Crystal  Symmetry  Theory  Remark  net magnetization [μB per atom]  experiment
LiAgB2  P3m1  r2SCAN  -  0.0  -
D03 triiron silicide  -  r2SCAN  -  1.6  saturation moment per atom 1.15 μB (D0_3, polycrystal, 300 K, MPMS magnetometry)
KTa(BO3)2  R-3  r2SCAN  -  0.0  -
As2P2S  Cmcm  r2SCAN  -  0.0  -
Ba2In13BiTe2  Cmcm  r²SCAN+rVV10  -  0.0  -
Zr2NH2  P-3m1  r²SCAN+rVV10  -  0.0  -
PdTeSe  Cc  r²SCAN+rVV10  -  0.0  -
L12 ScPt3  -  r2SCAN  -  0.0  -
lanthanum bismuthide  Fm-3m  r²SCAN+rVV10  -  0.0  -
YPt2Al2  I4/mmm  r2SCAN  -  0.0  -
stibiocolumbite (NbSbO4)  -  PBEsol  -  0.0  -
Sr2MgMoN4  Pnma  PBEsol  -  0.0  -
NaAuTe  P63/mmc  r2SCAN  -  0.0  -
CaPd2Ga2  I4/mmm  PBEsol  -  0.0  -
CsSnP  P3m1  optB88-vdW  -  0.0  -
NaHg  I4/mmm  r2SCAN  -  0.0  -
Pb3In2Se6  C2/m  r2SCAN  -  0.0  -
aluminum fluoride  P6/mmm  r²SCAN+rVV10  -  0.0  -
Pu2C3-type yttrium sesquicarbide  -  r2SCAN  -  0.0  -
Hg3Ga2S2Br4  C2/m  r²SCAN+rVV10  -  0.0  -
HoTiB4  P6/mmm  r2SCAN  4f moments left out  0.0  -
SbCl3  P63/m  r2SCAN  -  0.0  -
Li3NbO4  C2  HSE06  -  0.0  -
potassium borohydride  P6_3mc  r²SCAN+rVV10  -  0.0  -